First-principles data

When Fe₄InTi (space group F4̄3m) (+1.6% biaxial strain in the (111) plane) is calculated with r2SCAN (remark: doubtful), the density of states within about 0.2 eV of the Fermi level is 0.897 states/eV per atom, the spin polarisation near the Fermi level is -39.78 %, the largest spin moment on one atom is 2.568 μB, the orbital moment of the most magnetic element is 0.043 μB, the energy relative to the unstrained cell is 6.293 meV/atom and the mean in-plane stress, positive in tension is 4.035 GPa. We ran GAM on CoPtTiZn (space group F4̄3m) (remark: not the ground state) and found that its density of states within about 0.2 eV of the Fermi level is 0.429 states/eV per atom, its mean Fermi velocity is 3.564 10⁵ m/s, its spin polarisation near the Fermi level is 71.09 %, its shear modulus (Hill average) is 74.77 GPa, its Young's modulus (Hill average) is 191.7 GPa and its elastic constant C11 is 199.8 GPa. When TiC (titanium carbide) (space group Cmmm) is calculated with MS2, the density of states within about 0.2 eV of the Fermi level is 0.262 states/eV per atom and the mean Fermi velocity is 5.326 10⁵ m/s. We ran r2SCAN on Co₄GaNi₃ (space group I4/mmm) and found that its density of states within about 0.2 eV of the Fermi level is 0.814 states/eV per atom, its spin polarisation near the Fermi level is -64.39 % and its largest spin moment on one atom is 1.833 μB. When GaRh₂Ti₂Zn (space group C2/m) is calculated with r2SCAN, the density of states within about 0.2 eV of the Fermi level is 0.550 states/eV per atom. We ran SCAN+rVV10 on Ta2V2C3 (space group R3m) and found that its density of states within about 0.2 eV of the Fermi level is 0.391 states/eV per atom. When Ag₅Li₄ (space group I4/mmm) is calculated with r2SCAN, the density of states within about 0.2 eV of the Fermi level is 0.301 states/eV per atom. We ran r2SCAN on Au₂Cd₃Sc₂ (space group R3̄m) and found that its density of states within about 0.2 eV of the Fermi level is 0.425 states/eV per atom. When GaNbZr (space group I4/mmm) (+3% uniaxial strain along [110]) is calculated with mBEEF, the density of states within about 0.2 eV of the Fermi level is 0.857 states/eV per atom. We ran SOGGA on C₂N₂NbTi₃ (space group R3̄m) (at 3 GPa) and found that its density of states within about 0.2 eV of the Fermi level is 0.352 states/eV per atom. We ran PBEsol on Fe₃Ta₂V (space group R3̄m) (+4.5% biaxial strain in the (0001) plane, other dimensions held) and found that its density of states within about 0.2 eV of the Fermi level is 1.204 states/eV per atom, its spin polarisation near the Fermi level is -5.90 %, its largest spin moment on one atom is 0.966 μB, its orbital moment of the most magnetic element is 0.084 μB, its energy relative to the unstrained cell is 82.90 meV/atom and its mean in-plane stress, positive in tension is 20.92 GPa. We ran LDA (VWN) on Cr₇Ge (space group Pm3̄) (+2% biaxial strain in the (111) plane) and found that its density of states within about 0.2 eV of the Fermi level is 0.974 states/eV per atom. We ran MS-PBEl on WNi2 (space group Cmcm) (+2% biaxial strain in the (001) plane, other dimensions held) and found that its density of states within about 0.2 eV of the Fermi level is 0.754 states/eV per atom. We ran WC on AuV₂ (space group C2/m) and found that its density of states within about 0.2 eV of the Fermi level is 0.986 states/eV per atom. We ran PBEsol on AuNi₃SbSn₂ (space group Cm) (+2% biaxial strain in the (001) plane) and found that its density of states within about 0.2 eV of the Fermi level is 0.475 states/eV per atom, its energy relative to the unstrained cell is 6.813 meV/atom and its mean in-plane stress, positive in tension is 3.213 GPa. When NiPt₃ (space group P6₃/mmc) (at 8 GPa) is calculated with PBEsol (remark: doubtful), the density of states within about 0.2 eV of the Fermi level is 1.712 states/eV per atom.